First-principles data

## bare α-Al2O3(0001), ordered monolayer of the amine C10H6F17N (R-NH2 → RNH2*, R = 1H,1H,2H,2H-perfluorodecyl)
rev-vdW-DF2 results
remark: not checked against measurements; a small difference, which magnifies errors
reaction energy ΔEr per molecule inserted into the monolayer (from 2.04 to 2.56 molecules/nm², negative if downhill): -1.7 eV
reaction energy ΔEr per molecule inserted into the monolayer (from 2.56 to 3.41 molecules/nm², negative if downhill): -1.9 eV